monoclinic indium gallium zinc oxide InGaZnO<sub>4</sub> (P2/m, monoclinic), zinc–oxygen divacancy (V<sub>Zn</sub>–V<sub>O</sub>), Ga and Zn ordered in rows, charge 0, on the O site with 2 Ga at 1.88 to 2.15 Å and 2 Zn at 1.97 Å, atom: Zn with 4 O at 1.92 to 2.13 Å, 2.2 Å from the defect by PBEsol ΔSCF on r2SCAN geometries (remark: such values missed their lab check, which had only other elements) => binding-energy shift of the Zn 2p photoemission peak from its position in the defect-free material 0.85 eV